Simulation summary

Ga5Al3As6Sb2 (No. 6), antimony-site tin (SnSb) (next to 1 Al and 3 Ga), substitution level 1/4 by PBEsol (remark: doubtful) -> substitution energy E_sub 0.68 eV
In4AlPAs4 (I-4m2), Si substituting for As (next to 2 Al and 2 In), 1 in 12 by r²SCAN -> substitution energy E_sub 2.08 eV
Sc5ZrRu6 (No. 12), scandium-site titanium (TiSc) (site 3 of 3), substitution level 1/10 by r2SCAN+SOC (remark: doubtful: it includes the strain energy of another functional's geometry) -> substitution energy E_sub -0.47 eV
PdAgO3 (No. 65), oxygen-site carbon (CO) (3-fold site), substitution level 1/18 by MACE-MPA-0 (machine-learned potential) -> substitution energy E_sub 3.20 eV
Pt2B (P63/mmc), Be substituting for Pt, 1 in 16 by r²SCAN -> substitution energy E_sub -0.02 eV
ZrCuGa (No. 216), zirconium-site scandium (ScZr), substitution level 1/8 by r2SCAN+SOC (remark: doubtful: it includes the strain energy of another functional's geometry) -> substitution energy E_sub 0.30 eV
CaAg5F8 (No. 82), silver-site gold (AuAg) (4-fold site), substitution level 1/10 by r²SCAN (remark: doubtful: it includes the strain energy of another functional's geometry) -> substitution energy E_sub 1.09 eV
stannite Cu2HgSiTe4, copper-site molybdenum (MoCu), substitution level 1/8 by PET-OMAD-S (machine-learned potential) -> substitution energy E_sub 3.04 eV
ZrPtSi (Pnma), As substituting for Si, 1 in 8 by PET-MAD-S 1.6 (machine-learned potential) -> substitution energy E_sub 0.41 eV
Ga7AlP4As4 (No. 156), arsenic-site germanium (GeAs) (site 4 of 4), substitution level 1/12 by TPSS (remark: doubtful: it includes the strain energy of another functional's geometry) -> substitution energy E_sub 1.19 eV
RuAl2 (No. 139), aluminum-site silver (AgAl), substitution level 1/18 by SCAN+rVV10 (remark: doubtful) -> substitution energy E_sub 1.91 eV
In4Se3S (No. 44), selenium-site arsenic (AsSe) (site 1 of 3), substitution level 1/12 by r2SCAN+rVV10 -> substitution energy E_sub 1.84 eV
cubic InN, indium-site chromium (CrIn), substitution level 1/16 by r²SCAN (remark: doubtful) -> substitution energy E_sub -0.40 eV
LiInP2O7 (No. 4), lithium-site magnesium (MgLi), substitution level 1/6 by r²SCAN (remark: doubtful: the cell isn't fully relaxed) -> substitution energy E_sub 1.38 eV
PbHfO3 (No. 2), oxygen-site nitrogen (NO) (next to 3 Hf), substitution level 1/18 by SevenNet-l3i5 (machine-learned potential) -> substitution energy E_sub 4.32 eV
InSiS3 (P-31m), Al substituting for Si, 1 in 6 by HSE06+D3(BJ) (remark: doubtful: it includes the strain energy of another functional's geometry) -> substitution energy E_sub 0.52 eV
Rh7In (No. 225), indium-site silver (AgIn), substitution level 1/4 by r²SCAN -> substitution energy E_sub 1.91 eV
CsCl-type ScCo, scandium-site titanium (TiSc), substitution level 1/16 by SCAN+rVV10 (remark: doubtful: it includes the strain energy of another functional's geometry) -> substitution energy E_sub -0.37 eV
Mo3S4 (No. 148), sulfur-site oxygen (OS) (4-fold site), substitution level 1/16 by PBEsol -> substitution energy E_sub -0.65 eV
Ba3SiO5 (No. 140), barium-site scandium (ScBa) (10-fold site), substitution level 1/12 by HSE06 (remark: doubtful: it includes the strain energy of another functional's geometry) -> substitution energy E_sub 1.14 eV
Fe3Ge (No. 225), germanium-site silver (AgGe), substitution level 1/8 by PET-OMat-S (machine-learned potential) -> substitution energy E_sub 2.19 eV
SrRh6GeAs3 (P-6m2), P substituting for As, 1 in 9 by PET-MAD-S 1.6 (machine-learned potential) -> substitution energy E_sub -0.43 eV
L21 MnCo2Ge, germanium-site gallium (GaGe), substitution level 1/8 by PET-OMat-S (machine-learned potential) -> substitution energy E_sub -0.08 eV
NbW3Se6Te2 (Pm), Ta substituting for W (site 1 of 3), 1 in 6 by optB88-vdW (remark: doubtful: it includes the strain energy of another functional's geometry) -> substitution energy E_sub -0.98 eV
C38-type MnAlGe, manganese-site titanium (TiMn), substitution level 1/8 by PBEsol -> substitution energy E_sub -0.26 eV
CV2 (No. 164), vanadium-site iron (Fe_V), substitution level 1/18 by MACE-MPA-0 (machine-learned potential) -> substitution energy E_sub 0.79 eV
In3GaP2As2 (No. 160), phosphorus-site antimony (SbP) (site 1 of 4), substitution level 1/12 by HSE06 (remark: doubtful: it includes the strain energy of another functional's geometry) -> substitution energy E_sub 0.55 eV
cotunnite HfO2, hafnium-site magnesium (MgHf), substitution level 1/8 by r²SCAN -> substitution energy E_sub 7.56 eV
CaPd3Si2 (No. 44), silicon-site aluminum (AlSi) (site 2 of 2), substitution level 1/12 by r²SCAN -> substitution energy E_sub -0.60 eV
SrSnO3 (Imma), V substituting for Sn, 1 in 6 by r²SCAN -> substitution energy E_sub -2.24 eV
HfNi2Cu (No. 139), hafnium-site zirconium (ZrHf), substitution level 1/8 by r2SCAN+rVV10 -> substitution energy E_sub 0.20 eV
BiGaTeO6 (P312), Zn substituting for Ga, 1 in 6 by r²SCAN -> substitution energy E_sub 2.81 eV